| compound | case | theory | result |
|---|---|---|---|
| solid Y(C5Me5)2(C6H8N) (C6H8N has SMILES Cc1ccc(C)[n-]1) | molecular solid, P21/c, 4 f.u. per primitive cell | rev-vdW-DF2 | mean Y-N bond length 2.293 Å; mean Y-C bond length 2.660 Å; shortest intermolecular C···H distance 2.52 Å; shortest nonbonded H...H distance between molecules 2.15 Å; shortest nonbonded C...C distance between molecules 3.42 Å |
| solid Y(iPr-guan)3 | molecular solid, P-1, 2 f.u. per primitive cell | rev-vdW-DF2 | mean Y-N bond length 2.382 Å; shortest nonbonded H...H distance between molecules 2.18 Å; shortest intermolecular C···H distance 2.77 Å; shortest nonbonded C...C distance between molecules 3.50 Å |
| solid Y2(C4H14NSi2)6 (C4H14NSi2 has SMILES C[SiH](C)[N-][SiH](C)C) | molecular solid, P-1, 2 f.u. per primitive cell | rev-vdW-DF2 | mean Y-N bond length 2.361 Å; mean bridged Y-Y distance 3.652 Å; shortest nonbonded H...H distance between molecules 2.18 Å; shortest intermolecular Si···H distance 3.18 Å; shortest intermolecular C···H distance 2.80 Å |